Q: What does optB88-vdW//r2SCAN+rVV10 give for the reaction O-[C4H12NSi]* + Hf(MeCp)2Me(OMe) → O-Hf(MeCp)2(OMe)* + [C4H12NSi]Me (Hf(MeCp)2Me(OMe) = methoxo(methyl)bis(methylcyclopentadienyl)hafnium) at a full inhibitor layer of bis(dimethylamino)dimethylsilane (bound by SiMe2(NMe2)2 + H* → SiC4H12N* + C2H7N; 2.1 per nm²) on amorphous SiO2 with 4.1 OH per nm² (1.45 nm² cell) (remark: not checked against measurements; a higher saddle may lie on the way; an unconfirmed saddle; one patch of a glass that a learned potential made; the slab has a lower form)?
A: The transition-state level, with the zero of energy at the separated reactants is 1.60 eV and the activation barrier relative to the adsorbed state is 2.88 eV.